Computed values

NbNiSi (P4_2/mmc, No. 131) was studied in DFT-PBE, where its ρ equals 6.342 g cm⁻³ and its mean nearest-neighbor separation equals 2.486 Å.

Li4BaSe2I2 (P4/mmm, No. 123) was studied in MACE-MPA-0 (machine-learned potential), where its isotropic shear modulus μ (Hill approximation) equals 10.45 GPa, its E_VRH equals 27.10 GPa, its stiffness matrix element C11 equals 41.82 GPa, its stiffness matrix element C12 equals 18.41 GPa, its stiffness matrix element C13 equals 13.78 GPa and its stiffness matrix element C33 equals 28.93 GPa.

Within DFT-r2SCAN, Zr5TaC4 (P3m1) (at 3 GPa) is found to have an electronic density of states near the Fermi level (within about 0.2 eV) of 0.492 states/eV per atom.

Cu2GaVSe4 (I-4, No. 82) was studied in PBE+U, where its magnetic moment equals 0.25 μB/atom.

Within PBE+U, Na2CoNiF6 (C2, No. 5) is found to have a magnetic moment of 0.00 μB/atom.

ordered In0.5Ga0.5Se0.5Te0.5 (P-3m1, No. 164) was studied in PBE+D3(BJ) (remark: without LO-TO splitting), where its highest optical phonon frequency at Γ equals 248 cm^-1.

AuCu2AsTe4 (P-42m, No. 111) was studied in PET-MAD-S 1.6 (machine-learned potential), where its isotropic shear modulus μ (Hill approximation) equals 11.04 GPa, its E_VRH equals 30.97 GPa, its stiffness matrix element C11 equals 65.60 GPa, its stiffness matrix element C12 equals 48.40 GPa, its stiffness matrix element C13 equals 46.35 GPa and its stiffness matrix element C33 equals 63.43 GPa.

Tm6Ni13Cu4 (Im-3m, No. 229) was studied in DFT-PBE, where its formation energy equals -0.38 eV per atom.